Calculated properties

With r²SCAN, we obtain for Ag2InSn (P21/m) a formation energy per atom of 0.1 eV/atom.
With LAK, we obtain for GaB2N2P (P3m1) (remark: doubtful: it includes the strain energy of another functional's geometry) a formation energy per atom of -0.4 eV/atom.
With PET-OMat-S (machine-learned potential), we obtain for LaPt3Ge (P4mm) a formation energy per atom of -0.9 eV/atom.
Calculations on ScRh (P4/mmm) with LAK (remark: doubtful: it includes the strain energy of another functional's geometry) yield a formation energy per atom of -1.1 eV/atom. Experiment gives ScRh (phase not stated) a formation enthalpy of -189 kJ/mol (298 K, high temperature calorimetry).